InP(110) surface carrying 12.2 adsorbed bromine atoms per nm², with no adsorbates beforehand, reaction Br(g) → Br(surface), A = 1.47 nm² per surface cell by RPBE//r2SCAN+rVV10 (remark: r2SCAN+rVV10 missed its lab check on metals; a rebuilt layer, which a real surface needn't reach) → mean reaction energy (from zero up to this coverage) -2.08 eV
amorphous GaZnO_x (Ga/Zn = 1/5), O atom (bonded to 2 Ga and 1 Zn; 2.76 Å from the defect) at interstitial H (charge -1; as a hydroxyl; nearest metals Ga at 2.3 Å, Zn at 2.6 Å, Zn at 2.7 Å, Ga at 2.7 Å and Ga at 3.4 Å) by DFT-r2SCAN (remark: not checked against measurements; a learned potential made the glass; metals trap two of the electrons, and in HSE06 such forms are almost never as stable as charge +1; without the cell's charged background, about 0.2 eV higher per unit of positive charge; with the core hole its sign may differ) → initial-state O 1s binding-energy shift (relative to its element's mean in the defect-free film) -0.19 eV, initial-state O 1s binding-energy shift (relative to the same atom without the defect) -0.07 eV